Computed values

[r2SCAN+rVV10 with HSE06 band edges] CuI(110) (F-43m) on a CuInSe2(110) (I-42d) substrate (remark: not checked against measurements): valence band discontinuity ΔE_v (positive if higher in CuI) = -0.03 eV, conduction band discontinuity ΔE_c (positive if higher in CuI) = 1.78 eV
[r2SCAN+rVV10 with HSE06 band edges] MoS2(0001) (R3m) on a CsO(010) (Immm) substrate: valence band discontinuity ΔE_v (positive if higher in MoS2) = -0.17 eV, conduction band discontinuity ΔE_c (positive if higher in MoS2) = -1.99 eV
[r2SCAN+rVV10 with HSE06 band edges] HfZrO4(110) (P-1) [baddeleyite (110)] on a ScPO4(110) (I41/amd) substrate: valence band discontinuity ΔE_v (positive if higher in HfZrO4) = 0.94 eV, conduction band discontinuity ΔE_c (positive if higher in HfZrO4) = -0.40 eV
[r2SCAN+rVV10 with HSE06 band edges] Si3Ge(110) (P-4m2) [diamond structure (100)] on a MoO3(100) (Pnma) substrate: valence band discontinuity ΔE_v (positive if higher in Si3Ge) = 2.68 eV, conduction band discontinuity ΔE_c (positive if higher in Si3Ge) = 0.30 eV
[r2SCAN+rVV10 with HSE06 band edges] P-31m InSiTe3(0001) on Immm Sr2PdO3(001): valence band discontinuity ΔE_v (positive if higher in InSiTe3) = 0.21 eV, conduction band discontinuity ΔE_c (positive if higher in InSiTe3) = -0.95 eV
[r2SCAN+rVV10 with HSE06 band edges] SrN6(001) (Fddd) on a Ba2In2O5(100) (Ima2) substrate: valence band discontinuity ΔE_v (positive if higher in SrN6) = -1.20 eV, conduction band discontinuity ΔE_c (positive if higher in SrN6) = 1.54 eV
[HSE06 hybrid DFT] InGaSb2(001) (P-4m2) [zincblende (100)] on a CuInTe2(001) (I-42d) substrate, fit 3 (remark: not checked against measurements): valence band discontinuity ΔE_v (positive if higher in InGaSb2) = 0.08 eV, conduction band discontinuity ΔE_c (positive if higher in InGaSb2) = -0.64 eV
[r2SCAN+rVV10 with HSE06 band edges] GeS(100) (Pnma) on a SnO2(110) (P42/mnm) substrate: valence band discontinuity ΔE_v (positive if higher in GeS) = 2.77 eV, conduction band discontinuity ΔE_c (positive if higher in GeS) = 1.61 eV